Within r²SCAN, Zr5Si4 (zirconium silicide) (Pnma) is found to have a volume of 18.5 Å³ per atom.
Within r²SCAN, intermetallic LaNi4Cu (10-10) (P-6m2) is found to have a ΔE_O* (r2SCAN) of -2.15 eV, a ΔE_C* (r2SCAN) of 1.42 eV and a r2SCAN-calculated ΔΔE_ads(C − O) of 3.577 eV.
Bi3 S6 Te1 (P21/m) was studied in r2SCAN+rVV10, where its shear modulus G equals 18 GPa and its E equals 45 GPa.
Within r2SCAN+rVV10, Ta2MoS6 (tantalum molybdenum sulfide) (P63/m) is found to have a heat of formation of -1.12 eV/atom.
W5N6 (tungsten nitride) (P63/mcm) was studied in r2SCAN+rVV10, where its volume equals 10.4 Å³ per atom.
Within r²SCAN, Cl48 In1 K7 Rb16 Rh8 (P-3m1) is found to have a crystallographic density D_x of 2.69 g/cm3, a formation energy ΔE_cp relative to the most competing phases of 35 meV per atom and an atomisation energy per atom of 3.27 eV/atom.
MgZn2-type TiZn2 was studied in r²SCAN, where its incompressibility equals 118 GPa.
intermetallic Ce3Rh4 (3-1-21) (R-3) was studied in r²SCAN, where its E_vac − E_F equals 2.78 eV.
ordered W0.6875Mo0.3125 (Pm) was studied in BEEF-vdW, where its magnetic moment equals 0.00 μB/atom.
Within HSE06, Pb2CdTeO6 (C2/c) is found to have a calculated minimum direct band gap of 3.76 eV and a bandgap calculated with spin–orbit coupling (SOC) of 3.18 eV.
Cd4TeSe3 (Pmm2) was studied in QSGW, where its calculated VBM–CBM gap equals 1.89 eV.
Within HSE06, K1 Li1 O7 P2 Zn1 (P21/c) is found to have a calculated minimum direct band gap of 6.50 eV.
cubic perovskite BaMoO3 (100) was studied in r²SCAN, where its surface formation energy equals 1.26 J/m².
Be1 C7 Si4 V20 (Cmm2) was studied in r²SCAN, where its crystallographic density D_x equals 5.93 g/cm3, its formation energy ΔE_cp relative to the most competing phases equals 7 meV per atom, its atomisation energy per atom equals 5.88 eV/atom and its total DOS at the Fermi energy equals 0.37 per eV per atom.
α-NaMnO2 (10-1) was studied in r2SCAN+U, where its anion-site hydrogen adsorption energy ΔE_ads equals 0.49 eV.
orthorhombic Cd2SnO4 was studied in r2SCAN+rVV10, where its incompressibility equals 161 GPa.
TbPd5Ge (terbium palladium germanide) (P4/mmm) was studied in PBEsol, where its heat of formation equals -0.76 eV/atom.
AgMg2InS4 (silver magnesium indium sulfide) (Cmmm) was studied in r2SCAN+rVV10, where its shear modulus G equals 43 GPa and its E equals 110 GPa.
Ga8 Pd16 Po1 Zr7 (Fm-3m) was studied in PBEsol, where its heat of formation equals -0.69 eV/atom.
Within the RPA on parting layers (on PBEsol's orbitals, with r2SCAN+rVV10's spacing and relaxation), SrBi2O4 (C2/m) is found to have a RPA exfoliation energy of 16.7 meV Å⁻².
Within r²SCAN, Hf2ZrC3 (hafnium zirconium carbide) (P-3m1) is found to have a crystallographic density D_x of 10.56 g/cm3, a formation energy ΔE_cp relative to the most competing phases of 3 meV per atom, an atomisation energy per atom of 7.93 eV/atom and a total DOS at the Fermi energy of 0.12 per eV per atom.
HfZr5N3 (Cmmm) was studied in r²SCAN, where its magnetic moment equals 0.00 μB/atom.
The (010) surface plane of PtSnTe (platinum tin telluride) (Pca21) was studied in r²SCAN, where its surface formation energy equals 0.51 J/m².
Within r²SCAN, intermetallic Hf5Sn4 (10-10) (P63/mcm) is found to have a ΔE_H* (r2SCAN) of -1.31 eV.